Computed values

r²SCAN+U gives NiIr2O6 [P42/mnm] a formation energy per atom of -1.05 eV per atom.
r²SCAN predicts that Ti5Nb2Rh [Fmm2, orthorhombic] has a formation energy per atom of -0.16 eV per atom.